compound  symmetry  system  theory  result  experimental value
LaSbSiO₆  P-31c, trigonal  -  r2SCAN  volumetric mass density 5.62 g/cm3; energy relative to competing phases 34 meV per atom; cohesive energy (E_coh) 5.83 eV per atom  -
Ag₆Al₂GeO₆  P-31m, trigonal  -  r2SCAN  V/N 13 Å³ per atom  -
Sr₈BiSb₃Se₂  C2, monoclinic  -  r²SCAN+rVV10  elastic shear modulus 21 GPa; elastic modulus 53 GPa  -
CaB₃C  P4/mbm, tetragonal  -  r2SCAN  formation energy from the elements -0.4 eV per atom  -
ZnAl2Zr7N11  P31m  wavelength: 555, thickness: 200  r2SCAN  smallest eigenvalue of the plasma frequency tensor 0.06 eV; second-highest principal plasma energy divided by the highest 1; reflectance R at λ = 555 nm 14 %; localized surface plasmon resonance quality factor −ε1/ε2 at 555 nm 0.00; CIELAB L* 46; a* (CIE 1976 L*a*b*) 6  -
W₅B₄C₃  R3m, rhombohedral  -  r2SCAN  absorption length at 30.4 nm (TDDFT) 21.5 nm; absorption length at 58.4 nm (TDDFT) 5.2 nm; 30.4 nm reflectivity calculated with time-dependent DFT 0.40 %; 58.4 nm reflectivity calculated with time-dependent DFT 43.6 %  -
K₄Cu₆O₅  P-62c, hexagonal  -  r²SCAN+U  compression modulus 32 GPa  -
InSiPS  P1, triclinic  -  r²SCAN+rVV10  V/N 23 Å³ per atom  -
2H-molybdenum diselenide  P6₃/mmc, hexagonal  -  DD-r²SCANH with spin-orbit coupling  calculated electronic band gap 1.3 eV  band gap 1.09 eV
Tl2Si2O7  C2/m  -  HSE06  calculated minimum direct energy gap 3.18 eV  -
BaPb₂  P6₃/mmc, hexagonal  -  r2SCAN  V/N 39 Å³ per atom  -
Sc₃Ti₄Ge₂N₁₀  P-3m1, trigonal  -  r2SCAN  formation energy from the elements -1.5 eV per atom  -
TlBi₃Te₂I₆(0001) surface  R-3m, rhombohedral  -  r²SCAN+rVV10  ionization energy 5.1 eV  -
Zn₃HfTi₂N₆  P31m, trigonal  -  r²SCANh  calculated minimum direct energy gap 2.69 eV; bandgap calculated with spin–orbit coupling (SOC) 2.39 eV; volumetric mass density 6.94 g/cm3; energy relative to competing phases 38 meV per atom  -
Ta₃C₂N  P6₃/mmc, hexagonal  spin-orbit: if heavy  the Boltzmann equation for a metal (on r²SCAN's electron-phonon coupling, with PBEsol's spin-orbit correction)  phonon-limited electrical resistivity at 300 K 49.49 μΩ cm; r2SCAN electron-phonon resistivity at 300 K in the lowest-resistivity direction, including any SOC correction 40.32 μΩ cm; ratio of worst-direction to best-direction resistivity in r2SCAN, after any SOC correction 1.38; electron λ_mfp (300 K, r2SCAN, any SOC correction applied) 8.8 nm; electron transport relaxation time τtr at 300 K (Drude model, r2SCAN, incl. any SOC correction) 19.0 fs; r2SCAN resistivity of a square wire of width 8 nm at 300 K, including any spin-orbit correction 62.6 μΩ cm  -
inverse spinel magnesium cobaltite  Imma, orthorhombic  -  r2SCAN  formation energy from the elements -1.7 eV per atom  -
NiPd₃O₄  Cmmm, orthorhombic  -  Meep, on r²SCAN+U  extinction ratio of the wire-grid polariser at a wavelength of 365 nm 19.1 dB; optical transmission through the wire-grid polarizer (WGP) at 365 nm 68 %  -
TlSn₂Br₅  I4/mcm, tetragonal  -  r2SCAN  formation energy from the elements -0.9 eV per atom  -
KMn₂FeO₆  P-31m, trigonal  -  r²SCAN+U  volumetric mass density 3.55 g/cm3; energy relative to competing phases 19 meV per atom  -
KNbO₂F  P4/mmm, tetragonal  -  r2SCAN  V/N 14 Å³ per atom  -
Nb3Tc4ZnSi  I4mm  spin-orbit: if heavy  r2SCAN  r2SCAN resistivity of a square wire of width 8 nm at 300 K, including any spin-orbit correction 28.4 μΩ cm  -
rock salt sodium fluoride  Fm-3m, cubic  -  r2SCAN  total magnetic moment per atom 0.0 μ_B/atom  -
NiGa  P6/mmm, hexagonal  spin-orbit: if heavy  phonons alone in r²SCAN, at 300 K  intrinsic (phonon-limited) resistivity ρe-ph at T = 300 K (r²SCAN plus SOC correction, if any) 7.04 μΩ cm; electron λ_mfp (300 K, r2SCAN, any SOC correction applied) 16.8 nm  -
WRuOs  Ama2, orthorhombic  -  r2SCAN  elastic shear modulus 168 GPa; elastic modulus 436 GPa  -
zinc-blende ZnS  F-43m  temperature: 300  Boltzmann equation in r²SCAN+rVV10  average κ_lat (r2SCAN+vdW, 300 K) 38.3 W m⁻¹ K⁻¹; minimum principal component of κph(300 K) from the BTE at the r²SCAN level 38.32 W m⁻¹ K⁻¹; anisotropy factor κ_lat(max)/κ_lat(min) at T = 300 K from the BTE with the r2SCAN meta-GGA 1.00; average phonon linewidth-to-frequency ratio at 300 K from the Boltzmann transport equation with r2SCAN 1.53 %; coherence fraction κC/(κP + κC) at 300 K from r2SCAN BTE calculations 1.14 %  thermal conductivity 27 W/(m K) (cubic, single crystal, undoped)
Zn₃Zr₂TiN₆  P31m, trigonal  -  r2SCAN  V/N 12 Å³ per atom  -
Ti₄Ru₃  I4/mmm, tetragonal  -  r2SCAN  formation energy from the elements -0.7 eV per atom  -
LiNi2Sn  Fm-3m  -  r2SCAN  total magnetic moment per atom 0.0 μ_B/atom  -
CoAl₃(0001) surface  P6₃/mmc, hexagonal  non-spin-polarized  r2SCAN  work function Φ 3.6 eV  -
Pb₂UO₂(PO₄)₂  P-1, triclinic  -  AMSET without the carriers' screening of phonons (r²SCAN's bands fitted to HSE06's, with spin-orbit coupling)  polar optical phonon (POP) fraction of intrinsic electron scattering at 900 K 43 %; n-type power factor anisotropy at 900 K (AMSET, best-axis peak over worst-axis value at the same doping) 18.6; maximum n-type power factor along the best axis at 900 K (AMSET) 0.0 μW/(cm K²); electrical conductivity σ calculated with AMSET for 10¹⁹ cm⁻³ electron doping at 900 K 0.00 S/cm; μn from AMSET at 900 K and 10¹⁹ electrons/cm³ 0.0 cm²/(V s)  -
Rb₄Pt  Cmcm, orthorhombic  -  r²SCAN+rVV10, from the Fermi surface  mean plasma energy ħω_p 2.68 eV  -
Zn₂AlTaN₄  I-4, tetragonal  temperature: 300  r2SCAN  r2SCAN-BTE phonon thermal conductivity at 300 K, maximised over all directions 47.80 W m⁻¹ K⁻¹; isotopically pure average lattice thermal conductivity at 300 K (r2SCAN, BTE) 48.39 W m⁻¹ K⁻¹; Γ_4ph/Γ_total of heat-carrying phonons at 300 K (r2SCAN, BTE) 5.3 %; cutoff MFP giving half of the total lattice thermal conductivity at 300 K by the BTE with the r2SCAN meta-GGA 246.8 nm; aa component of the lattice thermal conductivity tensor at 300 K (BTE with r2SCAN force constants) 46.18 W m⁻¹ K⁻¹; BTE-calculated b-direction phonon thermal conductivity κph at 300 K in r2SCAN 46.18 W m⁻¹ K⁻¹  -